{"compound": "HfZrO4", "space_group": "Pc", "system": "N on O's site next to Sr on Hf's site, polar orthorhombic phase, Hf and Zr in alternate (001) planes, charge +1, at a 3-fold site of O, C1 symmetry", "method": "RPBE at r²SCAN's lattice", "interatomic distance d_N–O from the defect N, averaged over 2 adjacent O atoms [angstrom]": 1.475}